First-principles data

Compound  Symmetry  System  Method  Remark  Theoretical VBM–CBM gap [eV]
La4O8Pd3  I4/mmm, #139  +1.6% isotropic strain within the (001) plane  r2SCAN+SOC  -  0.00
Zn3CdAl4As4O4  P1  -  evGW@r2SCAN  -  1.64
YSi2TaO8  I-4m2  -  HSE  -  5.09
3R-MoS2  -  +2% strain along [1-100], no Poisson relaxation  PBE0  -  2.06
SSiY2  P4/mmm, #123  at the lattice parameters of Y2SiSe  LDA  -  0.00
B2C2Mg  Pnnm, #58  -  WC  -  1.29
InSn2Ti6  P-62m, #189  -  HSE12s  -  0.00
HgZnTe2  I-42d  -  GGA-PBEsol  doubtful: the gap is so narrow that the bands may be crossed or inverted  0.14